DFT results

We ran HISS on an O vacancy near the SiO₂/strained-Si₀.₅Ge₀.₅(001) interface, strain set by Si (0.7 Å into the amorphous SiO2 from interface 2, at a site bonded to 2 Si, Fermi level at the VBM of Si0.5Ge0.5, against O2 molecules) (remark: one site in one model; not checked against measurements) and found that its formation energy (charge +2) is 8.22 eV, its formation energy (charge +1) is 7.82 eV and its formation energy (charge 0) is 6.03 eV. When SiI2N(C(CH3)(NCH3))(CH3) adsorbed on Ni/Si-terminated NiSi(010) (axes b < a < c) is calculated with r²SCAN+rVV10//rev-vdW-DF2 (remark: the same calculation in rev-vdW-DF2 missed its lab check), the formation energy (against CH4(g), NH3(g), SiH4(g), HI(g) and H2(g)) is -0.01 eV. When oxygen interstitial (O_i) in a-In-Ga-Zn-O with In:Ga:Zn = 1:4:1 (at a site where it rests at charge 0 as a peroxide ion, with O bonded to Ga at 1.90 Å, Zn at 2.00 Å, and O bonded to Ga at 2.00 Å, Ga at 2.18 Å, Fermi level at the conduction band minimum, against ½O2) is calculated with r²SCAN (remark: a learned potential made the glass; not checked against measurements, and a related check on crystals missed; one site in one model), the formation energy (charge 0) is 1.05 eV and the formation energy (charge -2) is -1.91 eV. We ran rev-vdW-DF2 on H(ads) on Ru(0001) with an existing C₆H₆ coverage of 1.3 nm⁻² (1.59 nm² cell) (remark: this method missed its lab check on clean surfaces) and found that its formation energy (against H2(g)) is -0.63 eV. When interstitial H near the interface of Hf₀.₅Zr₀.₅O₂/SiO₂ on Si(001) (2.0 Å into the amorphous Hf0.5Zr0.5O2 from interface 3, the second interface of SiO2 with Hf0.5Zr0.5O2, bonded to 1 O at charge +1, bonded to 1 Hf + 1 Zr at charge -1, Fermi level at the VBM of Si, against H2 molecules) is calculated with HISS (remark: one site in one model; its depth differs with its charge; not checked against measurements), the formation energy (charge -1) is 1.00 eV. When hydrogen interstitial (H_i) in a-In-Ga-Zn-O with In:Ga:Zn = 3:1:1 (mean over sites, Fermi level at the conduction band minimum, against ½H2) is calculated with HSE (remark: a learned potential made the glass; not checked against measurements), the formation energy (charge +1) is -0.96 eV and the formation energy (charge -1, counting only the hydride at -1) is 1.35 eV. When an interstitial H2O (molecular or as 2 OH) in low-density amorphous InGaZnO₄ (ρ = 5.53 g/cm³) (mean over sites beside voids, Fermi level at the conduction band minimum, against water vapour) is calculated with HISS (remark: a learned potential made the glass; not checked against measurements, and a related check on crystals missed; without dispersion), the formation energy (charge 0, as two hydroxyls) is -1.23 eV and the formation energy (charge 0, as a whole molecule) is -0.78 eV. We ran r²SCAN+rVV10//rev-vdW-DF2 on acac adsorbed on Si-terminated PtSi(011) (axes b < a < c) (acac: acetylacetonate) (remark: the same calculation in rev-vdW-DF2 missed its lab check) and found that its formation energy (against CH4(g), H2O(g) and H2(g)) is 3.69 eV. We ran rev-vdW-DF2 on atomic H adsorbed on Mo(110) precovered with 8.0 Cl per nm² (1.12 nm² cell) (remark: this method missed its lab check on clean surfaces) and found that its formation energy (against H2(g)) is -0.48 eV and its change in adsorption energy from the clean surface (positive if weaker) is 0.23 eV. We ran HISS on Cl on O's site in amorphous Ga-Zn oxide (Ga:Zn = 1:2) (at an O site originally bonded to Ga at 1.92 Å, Zn at 1.96 Å, Zn at 1.99 Å, Zn at 2.09 Å, Fermi level at the conduction band minimum, against ½Cl2 and ½O2) (remark: a learned potential made the glass; not checked against measurements; one site in one model; includes a lasting rearrangement of the glass) and found that its formation energy (charge +1) is 1.59 eV and its formation energy (charge -1) is 2.32 eV. When interstitial Cl in amorphous In-Ga-Zn oxide (In:Ga:Zn = 2:1:1) (at a site where it rests at charge -1 as a chloride ion, with Cl bonded to Zn at 2.34 Å, Zn at 2.37 Å, Ga at 2.69 Å, Fermi level at the conduction band minimum, against ½Cl2) is calculated with HISS (remark: a learned potential made the glass; not checked against measurements; one site in one model), the formation energy (charge -1) is -0.90 eV. When an adsorbed H atom on the Si-terminated tetragonal MoSi₂(112) surface precovered with 7.3 Si atoms/nm² (1.24 nm² cell) is calculated with r²SCAN+rVV10//rev-vdW-DF2 (remark: the same calculation in rev-vdW-DF2 missed its lab check on clean surfaces; the surface itself rearranges; the layer rearranges into a lower form than its reference; the search may have missed a lower arrangement of the layer), the formation energy (against H2(g)) is -0.60 eV and the change in adsorption energy from the clean surface (positive if weaker) is 0.02 eV. When adsorbed PH on Co(0001) is calculated with r²SCAN+rVV10//rev-vdW-DF2 (remark: the same calculation in rev-vdW-DF2 missed its lab check), the formation energy (against PH3(g) and H2(g)) is -1.35 eV. When CH₂ adsorbate on TaSi₂(101̄2), Si-terminated is calculated with optB88-vdW//rev-vdW-DF2 (remark: the same calculation in rev-vdW-DF2 missed its lab check; the surface itself rearranges), the formation energy (against CH4(g) and H2(g)) is 0.51 eV. We ran rev-vdW-DF2 on SiHF₂ adsorbate on CoSi₂(111), Si-terminated (remark: this method missed its lab check) and found that its formation energy (against HF(g), SiH4(g) and H2(g)) is -3.32 eV. We ran HSE on a molecule of N₂ occupying an interstice in an amorphous oxide of In and Ga in the atomic ratio 3:1 (at a site beside a void where it rests at charge 0 as an N2 molecule, with N bonded to no metal, and N bonded to In at 2.51 Å, Fermi level at the conduction band minimum, against N2 gas) (remark: a learned potential made the glass; not checked against measurements; without dispersion; one site in one model) and found that its formation energy (charge 0) is 1.42 eV. When a cyclo[CH(SiI)CHCHCHCH] adsorbate on Ni-terminated Ni₂Si(100) in the δ phase (setting with b < a < c) is calculated with optB88-vdW//rev-vdW-DF2 (remark: the same calculation in rev-vdW-DF2 missed its lab check), the formation energy (against HI(g), SiH4(g), CH4(g) and H2(g)) is 2.64 eV. When CH₃O on F/Ir(111) at an F precoverage of 13.6 atoms/nm² (1.03 nm² cell) is calculated with r²SCAN+rVV10//rev-vdW-DF2 (remark: the same calculation in rev-vdW-DF2 missed its lab check on clean surfaces), the formation energy (against CH4(g), H2O(g) and H2(g)) is 0.77 eV and the change in adsorption energy from the clean surface (positive if weaker) is -0.33 eV. We ran rev-vdW-DF2 on Co(iPr-amd) adsorbed on Co/Si-terminated CoSi(100) (iPr-amd: N,N'-diisopropylacetamidinate) (remark: this method missed its lab check) and found that its formation energy (against Co(s), CH4(g), NH3(g) and H2(g)) is 5.41 eV. When an H-occupied O vacancy in amorphous In-Zn oxide with In:Zn = 1:5 (mean over sites, Fermi level at the conduction band minimum, against ½O2 and ½H2) is calculated with r²SCAN (remark: a learned potential made the glass; not checked against measurements; some of its traps are shallow in r2SCAN, and may ionise in a larger cell), the formation energy (charge -1) is 4.86 eV. When substitutional N at the O site in a-InGaZnO with In:Ga:Zn = 2:2:1 (at an O site originally bonded to Ga at 1.85 Å, Ga at 1.86 Å, In at 2.25 Å, Fermi level at the conduction band minimum, against ½N2 and ½O2) is calculated with r²SCAN (remark: a learned potential made the glass; not checked against measurements, and a related check on crystals missed; one site in one model), the formation energy (charge +1) is 5.75 eV and the formation energy (charge -1) is 4.40 eV. We ran r²SCAN on amorphous indium gallium oxide (In:Ga = 1:2 in atomic ratio) with interstitial oxygen (at a site where it rests at charge 0 as a peroxide ion, with O bonded to Ga at 1.90 Å, Ga at 1.97 Å, and O bonded to In at 2.15 Å, In at 2.26 Å, Fermi level at the conduction band minimum, against ½O2) (remark: a learned potential made the glass; not checked against measurements, and a related check on crystals missed; a single hole may be bound too weakly; one site in one model) and found that its formation energy (charge -1) is -0.09 eV. We ran RPBE on r²SCAN geometries on tungsten vacancy defect in the amorphous phase of W₅₀Si₂₀N₃₀ (mean over sites) (remark: not checked against measurements; a learned potential made the glass; sites were chosen for an easy hop of the host's atom) and found that its formation energy (against bulk W) is 1.11 eV. We ran optB88-vdW//rev-vdW-DF2 on CH3O adsorbed on Si-terminated tetragonal WSi2(112) (remark: the same calculation in rev-vdW-DF2 missed its lab check) and found that its formation energy (against CH4(g), H2O(g) and H2(g)) is -0.49 eV. When interstitial Cl in amorphous In-Ga-Zn oxide (In:Ga:Zn = 1:1:4) (at a site where it rests at charge -1 as a chloride ion, with Cl bonded to Zn at 2.50 Å, Zn at 2.83 Å, In at 2.84 Å, Fermi level at the conduction band minimum, against ½Cl2) is calculated with DD-PBE0 (remark: a learned potential made the glass; not checked against measurements; one site in one model), the formation energy (charge -1) is -1.51 eV. We ran rev-vdW-DF2 on chain-C6 adsorbed on Si-terminated NbSi2(10-12) (chain-C6: a chain of bare carbon atoms) (remark: this method missed its lab check) and found that its formation energy (against CH4(g) and H2(g)) is 8.78 eV. We ran HISS on oxygen vacancy (V_O) close to the interface between amorphous HfO₂ and amorphous InGa₃Zn₂O₈ (5.0 Å into the amorphous InGa3Zn2O8 from interface 2, at a site bonded to 2 Ga + 1 In, Fermi level at the VBM of amorphous InGa3Zn2O8, against O2 molecules) (remark: one site in one model; a nearby site is lower; a lower state of another sort isn't counted; includes a wider rearrangement of the stack; not converged with the cell's size; a lower structure may be missing; not checked against measurements) and found that its formation energy (charge +2) is -3.61 eV. When Al(C2H5)(dmap) adsorbed on Al-terminated θ-CuAl2(001) (dmap: 1-dimethylamino-2-propoxide) is calculated with rev-vdW-DF2 (remark: this method missed its lab check), the formation energy (against Al(s), CH4(g), H2O(g), NH3(g) and H2(g)) is 2.99 eV. When substitutional N at the O site in a-InGaZnO with In:Ga:Zn = 5:1:3 (at an O site originally bonded to Zn at 1.90 Å, Zn at 2.10 Å, In at 2.11 Å, In at 2.15 Å, Fermi level at the conduction band minimum, against ½N2 and ½O2) is calculated with r²SCAN (remark: a learned potential made the glass; not checked against measurements, and a related check on crystals missed; one site in one model), the formation energy (charge +1) is 5.22 eV and the formation energy (charge -1) is 4.30 eV. We ran rev-vdW-DF2 on adsorbed CH₃NHCCH₂ on Rh(111) (remark: this method missed its lab check) and found that its formation energy (against CH4(g), NH3(g) and H2(g)) is 2.12 eV. When adsorbed Mo(NH)I on β-phase Mo₂N(001) with a mixed Mo–N termination is calculated with optB88-vdW//rev-vdW-DF2 (remark: the same calculation in rev-vdW-DF2 missed its lab check; the program warned about an electronic state), the formation energy (against Mo(s), HI(g), NH3(g) and H2(g)) is -2.03 eV. We ran optB88-vdW//rev-vdW-DF2 on ring-C6 adsorbed on Al-terminated Al3Ta(110) (ring-C6: a ring of bare carbon atoms) (remark: the same calculation in rev-vdW-DF2 missed its lab check) and found that its formation energy (against CH4(g) and H2(g)) is 11.64 eV.